First-principles data

| crystal | symmetry | case | theory | D(E) averaged from about 0.4 eV below to about 0.4 eV above EF [states/eV per atom] |
|---|---|---|---|---|
| TaNb2CN2 | P3m1 | neutral Nb-on-Ta antisite (site 2 of 2), 48-atom cell | DFT (PBEsol) | 0.318 |
| TaWS2Se2 | P3m1 | V_{Ta}^× center, calculated in a cell of 24 atoms | vdW-DF-C09 | 0.263 |
| Nb4NiInC2 | P-6m2 | Co substituting for Ni, 1 in 4 | hybrid DFT (HSE06) | 0.359 |
| Pd7AuIn4 | Cm | middle pair | DFT (PBEsol) | 0.345 |